Simulation summary

A Ga atom (bonded to 4 O; 3.96 Å from the defect) at an O vacancy (charge 0; the missing O was bonded to 1 In, 2 Ga and 1 Zn; nearest metals In at 1.2 Å, Ga at 1.7 Å, Ga at 2.3 Å, Zn at 2.6 Å and In at 3.6 Å) in a-InGaZnO4 obtained at a quenching rate of 270 K ps⁻¹ was studied in HSE06 on r2SCAN geometries (remark: such values missed their lab check; a learned potential made the glass), where its ⁷¹Ga QCC (C_Q) equals 13.0 MHz.